{"compound": "transition state for the gas-phase protolysis reaction TaHCl4 + H2 → TaH2Cl3 + HCl", "system": "singlet path", "method": "ωB97X-D3(BJ)", "r_Ta–Cl (breaking bond) [Å]": 2.71, "Mayer bond order of the breaking Ta–Cl bond": 0.44, "breaking-bond distance r(H–H) [Å]": 1.28, "H-H Mayer bond order (breaking bond)": 0.16, "length of the forming Ta–H bond [Å]": 1.81, "Mayer bond order of the forming Ta-H bond": 0.75}